{"formula": "GaB2As2Sb", "sg": "Imm2", "xc": "mBEEF", "calculated band gap [eV]": 0.0}
{"formula": "BaAgP", "sg": "P6_3/mmc", "case": "(11-20) face, 11.1-Å-thick slab", "xc": "DFT (PBEsol)", "ionization energy [eV]": 3.4}
{"formula": "Cu3AgBi2O6", "sg": "P21/c", "xc": "HSE06 hybrid DFT", "volume [Å³ per atom]": 14}
{"formula": "MgAu5Al", "sg": "P4/mmm", "case": "Cu_Au (12-fold site), 1/20 substitution", "xc": "mBEEF", "remark": "doubtful: it includes the strain energy of another functional's geometry", "substitution energy [eV]": 0.3}
{"formula": "Sr2CuO2ClI", "sg": "I4mm", "case": "(100) face, 4.0-Å-thick slab", "xc": "HSE06 hybrid DFT", "remark": "doubtful: it includes the strain energy of another functional's geometry", "surface energy [J/m²]": 0.6}
{"formula": "KScSe2", "sg": "R-3m", "case": "(11-20) surface, 9.9 Å film", "xc": "r2SCAN+rVV10", "surface energy [J/m²]": 0.7}
{"formula": "Sr2Ca4La", "sg": "P3m1", "case": "(11-20) face, 9.7-Å-thick slab", "xc": "WC", "work function [eV]": 1.4}
{"formula": "ZnTa2O6", "sg": "Imm2", "case": "(100) surface, 5.6 Å film", "xc": "HSE06 hybrid DFT", "ionization energy [eV]": 7.9}
{"formula": "K2CuO2", "sg": "I4/mmm", "xc": "DFT (PBEsol)", "transverse speed of sound in a polycrystal [km/s]": 2.255, "elastic Debye temperature [K]": 279.7}
{"formula": "ordered Sn0.5Ge0.125Si0.375", "sg": "R3m", "xc": "HSE06 hybrid DFT", "density of states within about 0.4 eV of the Fermi level [states/eV per atom]": 0.127}
{"formula": "Sb6TeO12", "sg": "R-3", "xc": "HSE06+D3", "calculated band gap [eV]": 4.1}
{"formula": "Cu3BiTe4", "sg": "Fmm2", "xc": "HSE06 hybrid DFT", "density of states within about 0.4 eV of the Fermi level [states/eV per atom]": 0.349}
{"formula": "Sr2CoTcO6", "sg": "I4/m", "case": "(100) face, 10.9-Å-thick slab", "xc": "HISS", "remark": "not the ground state; doubtful: this k-mesh is coarse for a metal", "electron affinity [eV]": 4.3}
{"formula": "Ru3AuAl4", "sg": "Pmmm", "case": "Si_Al (next to 6 Al and 8 Ru), 1/16 substitution", "xc": "r2SCAN+SOC", "density of states within about 0.4 eV of the Fermi level [states/eV per atom]": 0.189}
{"formula": "SnSi13", "sg": "Imm2", "case": "Ga substituting for Si (site 1 of 7), 1 in 26", "xc": "HSE06 hybrid DFT", "remark": "doubtful: it includes the strain energy of another functional's geometry", "substitution energy [eV]": 0.8}
{"formula": "Ti3Mo2Si3", "sg": "Amm2", "case": "Sn_Si (site 4 of 4), dopant: Sn, 16.7%", "xc": "WC", "density of states within about 0.4 eV of the Fermi level [states/eV per atom]": 0.738}